DFT results

Compound, Symmetry, System, Method, Remark, Result
ScCu2N2Cl, No. 187, "(11-20) surface, 9.5 Å thick layer", AM05, doubtful: it includes the strain energy of another functional's geometry, E_surf 0.61 J m⁻²
Hf2TiCN2, Imm2, "(010) surface, 11.3 Å film", GGA-PBE, -, mean density of states in a window of roughly ±0.2 eV centred on EF 0.364 states/eV per atom
ordered Sn0.25Ge0.25Si0.5O2, No. 35, -, r²SCAN0, -, calculated largest eigenvalue gap in the neighborhood of the Fermi level 5.288 eV; calculated energy separation between the highest filled and lowest empty states 5.288 eV
GeTe, -, "(11-20) film, about 13 Å thick, with Cd for the outermost Ge", HSE, -, calculated band-gap energy 0.94 eV
Pb3S2Se, No. 2, "bromine replacing sulfur (site 3 of 3), substituted fraction x = 1/12", r²SCAN, doubtful, substitution energy E_sub -0.05 eV
ordered Ge0.5Si2.5N4, No. 82, "neutral silicon vacancy (site 1 of 2), 28-site supercell, all Δμ = 0 relative to the elemental phases", PET-OMat-S (machine-learned potential), -, E_form 10.10 eV
Ti3CN2, Immm, "neutral Ti vacancy (site 1 of 2), 30-atom cell", r²SCAN, -, mean density of states in a window of roughly ±0.4 eV centred on EF 0.255 states/eV per atom
ordered Cd0.5Zn0.5Te, No. 156, "(11-20) surface, 8.8 Å thick layer", r²SCAN, -, E_surf 0.22 J m⁻²